Crystal  Space group  Case  Theory  Remark  Result
PtPd$_{8}$Te$_{6}$  P1  far pair  optB86b-vdW  -  density of states within about 0.4 eV of the Fermi level 0.557 states/eV per atom
wurtzite AlN  -  substitutional Sb impurity at the Al site, 1 in 36  DFT-r2SCAN  -  substitution energy 7.31 eV
fluorite-type CoSi2  Fm-3m  In substituting for Co, 1 in 16  DFT-PBEsol  -  substitution energy 3.97 eV
ordered Hf$_{0.8}$Zr$_{0.2}$S$_{0.8}$Se$_{1.2}$  -  substitutional Sb impurity at the Se site (site 4 of 6) in a sheet, 16.7% Sb  DFT-r2SCAN  doubtful  net spin moment of the cell 0.278 μB; largest spin moment on one atom 0.117 μB
CoPSe (0 0 1) surface  P2$_{1}$3  5.5 Å film  DFT-HSE06  -  calculated smallest direct gap 0.641 eV
Ba$_{4}$PoI$_{4}$  C2/m  -  rev-vdW-DF2  -  density of states within about 0.2 eV of the Fermi level 0.472 states/eV per atom
RhYMg  Pnma  -  DFT (LDA)  doubtful: it includes the strain energy of another functional's geometry  energy of formation -0.62 eV/atom
ordered GaP$_{0.25}$As$_{0.75}$  P3m1  neutral P antisite on the Ga site (site 7 of 8), 48-atom cell  r2SCAN+D3(BJ)  -  net spin moment of the cell 0.000 μB; largest spin moment on one atom 0.000 μB
HfN  -  (11-20) film, about 8 Å thick, with Zr for the outermost Hf  HSE12  -  work function 3.35 eV
ZnIrSr$_{2}$  R3m  -  DFT-HSE06  -  calculated band gap 0.00 eV
W$_{2}$ZrTe$_{6}$  P$\bar{3}$1m  -  DFT-HSE06  -  density of states within about 0.4 eV of the Fermi level 0.360 states/eV per atom
Al$_{2}$Nb$_{2}$Ti$_{3}$  R$\bar{3}$m  -  DFT (LDA)  -  density of states within about 0.4 eV of the Fermi level 1.125 states/eV per atom
ZrYN$_{2}$  P4/mmm  -  DFT-r2SCAN  -  lattice constant a 3.344 Å; lattice constant c 4.717 Å; density 6.553 g/cm³; mean distance to the nearest neighbour 2.358 Å; shortest distance between two atoms 2.358 Å
Ni$_{2}$Ir  I4/mmm  substitutional Pt impurity at the Ni site, 1 in 18  optB86b-vdW  doubtful: it includes the strain energy of another functional's geometry  substitution energy 0.00 eV
Li$_{2}$KSbSe$_{4}$  I$\bar{4}$2m  -  PET-OMAD-S (machine-learned potential)  -  bulk modulus 22 GPa
GaRhLa (1 0 0) surface  P4/nmm  8.6 Å film  r2SCAN+D3(BJ)+SOC  -  work function 3.23 eV
TaTi$_{3}$N  Pm$\bar{3}$m  neutral vacant N site, 40-atom cell  WC  -  density of states within about 0.4 eV of the Fermi level 0.761 states/eV per atom
alpha-GeSe  Pnma  substitutional Nb impurity at the Ge site, 6.25% Nb  rVV10  -  net spin moment of the cell 2.999 μB; largest spin moment on one atom 1.688 μB
VHf$_{2}$S$_{4}$Te$_{2}$  C2/m  sheet, 2 layers  rVV10  -  net moment 0.17 μB/atom
ordered WS$_{1.5}$Te$_{0.5}$  P3m1  neutral S antisite on the Te site (site 2 of 2), 36-atom cell, from the pure elements  HSE06+D3(BJ)  doubtful: it includes the strain energy of another functional's geometry  defect formation energy -1.49 eV
Nb$_{2}$ZrK$_{3}$O$_{9}$  P$\bar{3}$m1  neutral interstitial Zr, 30-atom cell  DFT-HSE06  -  density of states within about 0.4 eV of the Fermi level 0.176 states/eV per atom
InAuBa$_{2}$O$_{4}$  P4/mmm  substitutional Cd impurity at the In site, 1 in 4  DFT-HSE06  -  substitution energy 3.21 eV
Ni$_{2}$Co$_{3}$Ru$_{2}$ (11$\bar{2}$0) surface  R3m  5.1 Å film  DFT-r2SCAN  -  calculated band gap 0.00 eV
MoV$_{6}$  P$\bar{1}$  -  DFT-PBEsol  -  density of states within about 0.4 eV of the Fermi level 1.393 states/eV per atom